According to r²SCAN, a neutral Ge vacancy (site 2 of 6) in Sn₂SiGe₃ (P1) (24-atom simulation cell) has a mean outward shift of the defect site's first shell of neighbours of -0.522 Å and a largest shift of a host atom of 1.888 Å.
At the r²SCAN level, a neutral Sc vacancy (14-fold site) in Pt₂RuSc₃ (P4/mmm) (24-atom simulation cell) shows a mean outward shift of the defect site's first shell of neighbours of -0.020 Å and a largest shift of a host atom of 0.253 Å.
At the r²SCAN level, a neutral Si-on-Pd antisite in Hf3Pd4Ge2Si2 (C2/m) (33-atom cell) shows a mean outward shift of the defect site's first shell of neighbours of -0.029 Å and a largest shift of a host atom of 0.236 Å.
According to GGA-PBEsol, a neutral Fe vacancy in Fe₂RbTe₃ (Cmcm) (24-atom simulation cell) has a mean outward shift of the defect site's first shell of neighbours of -0.037 Å and a largest shift of a host atom of 0.166 Å.
According to r²SCAN, neutral antisite Te on the Se sublattice in Sn₄SeTe₃ (P2/c) (32-atom simulation cell) has a mean outward shift of the defect site's first shell of neighbours of 0.097 Å.
At the r²SCAN level, a neutral In vacancy (site 2 of 2) in InGaAlSb3 (P3m1) (36-atom cell) shows a mean outward shift of the defect site's first shell of neighbours of -0.412 Å and a largest shift of a host atom of 0.489 Å.
At the r²SCAN level, a neutral B vacancy (site 2 of 4) in B₆N₅P (Pmm2) (48-atom simulation cell) shows a mean outward shift of the defect site's first shell of neighbours of 0.224 Å and a largest shift of a host atom of 0.323 Å.
At the r²SCAN level, a neutral Na vacancy (site 2 of 2) in BiLaNa₂Te₄ (P2/m) (32-atom simulation cell) shows a mean outward shift of the defect site's first shell of neighbours of -0.006 Å and a largest shift of a host atom of 0.053 Å.
At the r²SCAN level, neutral antisite As on the Sb sublattice (site 4 of 4) in In₈PAs₃Sb₄ (Pm) (32-atom simulation cell) shows a mean outward shift of the defect site's first shell of neighbours of -0.139 Å and a largest shift of a host atom of 0.165 Å.
According to r²SCAN, a neutral Pt vacancy (site 3 of 5) in Pt₁₂Mn₃Hf (P4/mmm) (32-atom simulation cell) has a mean outward shift of the defect site's first shell of neighbours of -0.029 Å and a largest shift of a host atom of 0.050 Å.
At the r²SCAN level, a neutral C vacancy (next to 3 Hf and 3 Mo) in MoHf₃C₂Si₂ (P3m1) (32-atom simulation cell) shows a mean outward shift of the defect site's first shell of neighbours of 0.052 Å and a largest shift of a host atom of 0.124 Å.
According to r²SCAN, neutral antisite Co on the Pt sublattice (next to 4 Co, 1 Cu and 7 Pt) in Cu₂Pt₃Co (Pmm2) (36-atom simulation cell) has a mean outward shift of the defect site's first shell of neighbours of -0.063 Å and a largest shift of a host atom of 0.133 Å.